{"compound": "Cd3Pb", "space_group": "Pm-3m", "method": "PBEsol", "incompressibility [GPa]": 53}
{"compound": "Hf3ZrN4", "space_group": "P4/mmm", "method": "PET-OMAD-S (machine-learned potential)", "incompressibility [GPa]": 261}
{"compound": "cubic SrF2", "experimental value": "bulk modulus = 74.5 GPa (fluorite, low-temperature limit)", "method": "PBEsol", "incompressibility [GPa]": 74}
{"compound": "antifluorite Na2S", "space_group": "Fm-3m", "system": "(001) biaxial strain, ε = -1%", "experimental value": "unstrained Na2S (antifluorite, Fm-3m): bulk modulus = 49.4 GPa (isothermal, literature value used as model input)", "method": "PBEsol", "incompressibility [GPa]": 32}
{"compound": "Al4As3N", "space_group": "P-43m", "method": "PBEsol", "incompressibility [GPa]": 90}
{"compound": "AlB2-type YB2", "space_group": "P6/mmm", "system": "external pressure of 8 GPa", "method": "PET-OMAD-S (machine-learned potential)", "incompressibility [GPa]": 179}
{"compound": "half-Heusler ScNiSb", "method": "PET-OMAD-S (machine-learned potential)", "incompressibility [GPa]": 108}
{"compound": "Mg8Sn3Si", "space_group": "Pm-3m", "method": "PBEsol", "incompressibility [GPa]": 46}
{"compound": "brucite MgH2O2", "space_group": "P-3m1", "system": "-1% uniaxial strain along [11-20]", "experimental value": "unstrained MgH2O2 (brucite, P-3m1): bulk modulus = 41.5 GPa (298 K)", "method": "PBE+D3(BJ)", "incompressibility [GPa]": 59}
{"compound": "PbSb2O6", "space_group": "P-31m", "method": "PET-OMAD-S (machine-learned potential)", "incompressibility [GPa]": 97}
{"compound": "tetragonal PbTiO3", "space_group": "P4mm", "system": "+0.8% biaxial strain in the (001) plane", "experimental value": "unstrained PbTiO3 (tetragonal perovskite, P4mm): bulk modulus = 85.7 GPa (X-ray diffraction)", "method": "PBEsol", "incompressibility [GPa]": 84}
{"compound": "O3-NaRhO2", "space_group": "R-3m", "method": "LDA", "incompressibility [GPa]": 143}